Simulation summary

According to transition-state theory with Eckart tunneling on r²SCAN-D4//ωB97X-D3(BJ), the gas-phase reaction between SiHCl3 and SiF2 yielding the insertion product SiHF2SiCl3 (remark: the same calculation in ωB97M-V missed its lab check on rates; may be far slower at low pressure) has a log10 rate constant (cm3 molecule-1 s-1, 100 °C, high-P limit) of -27.2, a log10 rate constant (cm3 molecule-1 s-1, 200 °C, high-P limit) of -24.5, a log10 rate constant (cm3 molecule-1 s-1, 300 °C, high-P limit) of -22.7 and a log10 rate constant (cm3 molecule-1 s-1, 400 °C, high-P limit) of -21.4.

According to HSE06+rVV10 on r²SCAN+rVV10 geometries, one Ti atom on free-standing monolayer 1H-MoS2 with two S vacancies, one in each face and as close as they can be, at 2% biaxial tension (where it lands, in a periodic sheet of 79 atoms) has an E_HOMO − E_vac (atom side) of -5.91 eV and a LUMO energy relative to the vacuum level on the atom's side of -4.38 eV.

At the transition-state theory on optB88-vdW//r²SCAN+rVV10 level, the reaction O-H* + Ru(dmbd)(CO)3 → O-Ru(CO)3(dmbd·H)* (Ru(dmbd)(CO)3 = tricarbonyl(2,3-dimethylbutadiene)ruthenium) on methylated amorphous SiO2 (a model of SiOCH), with 2.8 Si-CH3 and 1.4 OH per nm² (1.45 nm² cell, gas at 10 Pa) (remark: r2SCAN+rVV10 missed its lab check on sticking probabilities; a lower path may exist; one patch of a glass that a learned potential made; the slab may have a lower form) shows an Arrhenius activation energy of the reaction from the adsorbed state at 250 °C of 1.11 eV, a log10 of the surface reaction rate constant relative to the adsorbed state, k in s⁻¹, T = 250 °C of 1.4, a decadic logarithm of the reverse reaction rate constant, k in s⁻¹, at 250 °C of 1.8 and a log10 of the site-normalised forward rate (s⁻¹) at 250 °C, reverse step neglected of -5.6.

According to r²SCAN-D4//ωB97X-D3(BJ), the loss of F⁻ from RuF(CO) on gas-phase electron attachment to leave neutral Ru(CO) (remark: not checked against measurements) has a 0 K thermochemical limit for the reaction of 1.13 eV.